First-principles data

| formula | symmetry | method | result |
|---|---|---|---|
| cubic Eu₃Ni₄Ga₄ | #217 | DFT-r2SCAN | shortest Ni–Ga bond length 2.35 angstrom; shortest Eu–Ga bond length 3.05 angstrom |
| K4Re2OCl10 | I4/mmm | r²SCAN+rVV10 | shortest Re–O bond length 1.88 angstrom; shortest Re–Cl bond length 2.38 angstrom; shortest K–Cl bond length 3.15 angstrom |
| tetragonal Ti₃MnRu₂ | #123 | DFT-r2SCAN | shortest Ti–Ru bond length 2.65 angstrom; shortest Ti–Mn bond length 2.67 angstrom |
| monoclinic Ba₂Pd₆PtSi | #12 | DFT-r2SCAN | shortest Pd–Si bond length 2.36 angstrom; shortest Pd–Pt bond length 2.69 angstrom; shortest Ba–Pd bond length 3.20 angstrom |
| orthorhombic VSnSb | #69 | DFT-r2SCAN | NN V–V separation 2.79 angstrom; shortest V–Sb bond length 2.85 angstrom; NN Sn–Sn separation 2.90 angstrom |
| monoclinic AlPS₄ | #14 | r²SCAN+rVV10 | shortest P–S bond length 2.05 angstrom; shortest Al–S bond length 2.26 angstrom |
| orthorhombic Ti₈IrAl₂ | #71 | DFT-r2SCAN | shortest Ti–Ir bond length 2.48 angstrom; shortest Ti–Al bond length 2.75 angstrom; NN Ti–Ti separation 2.84 angstrom |
| orthorhombic CaPdGa₂ | #63 | DFT-r2SCAN | shortest Pd–Ga bond length 2.61 angstrom; shortest Ca–Pd bond length 2.86 angstrom |